AlInPd4La2 (P-3m1, #164), cadmium substituting for indium (CdIn), 1 in 4 / AM05 / electronic DOS in a window of about ±0.4 eV centered on the Fermi energy: 0.538 states/eV per atom
Nb2SnPtS8 (Pm, #6) / HSE06 / electronic DOS in a window of about ±0.4 eV centered on the Fermi energy: 0.236 states/eV per atom
ReW3S7Se (P3m1, #156), tellurium substituting for sulfur (TeS) (site 7 of 7), 1 in 21 / rev-vdW-DF2 / electronic DOS in a window of about ±0.4 eV centered on the Fermi energy: 0.220 states/eV per atom
In2Zn2Au4Ca3 (P-3m1, #164) / r2SCAN / electronic DOS in a window of about ±0.4 eV centered on the Fermi energy: 0.455 states/eV per atom
TaSi2 (P3212), Mo substituting for Ta, 1 in 9 / r2SCAN+rVV10 / electronic DOS in a window of about ±0.4 eV centered on the Fermi energy: 0.278 states/eV per atom
ZnRhHf4 (P4/mmm, #123) / AM05 / electronic DOS in a window of about ±0.4 eV centered on the Fermi energy: 0.676 states/eV per atom
Y8Si3PTe4 (R-3m, #166), neutral tellurium on the silicon site (TeSi), 32-atom cell / r2SCAN / electronic DOS in a window of about ±0.4 eV centered on the Fermi energy: 0.273 states/eV per atom
Ba2CuO3 (Immm), H substituting for O (next to 2 Cu), 1 in 15 / HSE06 (remark: doubtful: the cells may differ in a second way, such as a distortion that only some of them made, so their differences needn't come from the stated change) / electronic DOS in a window of about ±0.4 eV centered on the Fermi energy: 0.013 states/eV per atom
Ca5SbP2 (I4/mcm, #140), neutral antimony on the calcium site (SbCa) (3-fold site), 32-atom cell / PBEsol / electronic DOS in a window of about ±0.4 eV centered on the Fermi energy: 0.293 states/eV per atom
D03-ordered triiron aluminide, platinum substituting for iron (PtFe) (next to 4 Al and 4 Fe), 8.33% Pt / HSE06 / electronic DOS in a window of about ±0.4 eV centered on the Fermi energy: 0.283 states/eV per atom / electron spin polarization in an energy window around E_F: -13.31 % / M_tot per cell: 31.22 μ_B / largest single-site spin moment (m_max): 3.157 μ_B
RhAgAuZn3 (I4/mmm) / BEEF-vdW / electronic DOS in a window of about ±0.4 eV centered on the Fermi energy: 0.291 states/eV per atom / excess enthalpy over a mechanical mixture of P4/mmm RhAu2Zn3 and P4/mmm RhAg2Zn3: -12.90 meV per atom
Mn4PtPd2Co2 (C2/m, #12) / PBEsol / electronic DOS in a window of about ±0.4 eV centered on the Fermi energy: 1.218 states/eV per atom / electron spin polarization in an energy window around E_F: 21.69 % / largest single-site spin moment (m_max): 3.202 μ_B / excess enthalpy over a mechanical mixture of C2/m Co2Pd3Mn4 and C2/m Co2Pt3Mn4: -2.102 meV per atom
Pb2FeLiO6 (R3, #146) / PBEsol / electronic DOS in a window of about ±0.4 eV centered on the Fermi energy: 0.315 states/eV per atom / electron spin polarization in an energy window around E_F: -64.74 % / largest single-site spin moment (m_max): 1.408 μ_B
Al2PtIrMg4 (P-6m2, #187), manganese substituting for magnesium (MnMg) (next to 3 Al, 3 Ir, 4 Mg and 1 Pt), 1 in 16 / LDA / electronic DOS in a window of about ±0.4 eV centered on the Fermi energy: 0.433 states/eV per atom / electron spin polarization in an energy window around E_F: -0.90 % / M_tot per cell: 3.024 μ_B / largest single-site spin moment (m_max): 3.263 μ_B
VMo3Te2Se6 (Pm, #6) / r2SCAN / electronic DOS in a window of about ±0.4 eV centered on the Fermi energy: 0.404 states/eV per atom
Ga5Fe (I4/mcm, #140), manganese substituting for iron (MnFe), 1 in 8 / PBEsol / electronic DOS in a window of about ±0.4 eV centered on the Fermi energy: 0.573 states/eV per atom / electron spin polarization in an energy window around E_F: -24.70 % / M_tot per cell: 7.08 μ_B / largest single-site spin moment (m_max): 1.805 μ_B